| crystal | space group | method | remark | energy relative to the composition-weighted average of KV$_{2}$Cl$_{6}$ and KV$_{2}$Br$_{6}$ in their P$\bar{3}$1m forms [meV per atom] |
|---|---|---|---|---|
| KV$_{2}$Br$_{3}$Cl$_{3}$ | #8 | LDA | doubtful: it includes the strain energy of another functional's geometry | -0.798 |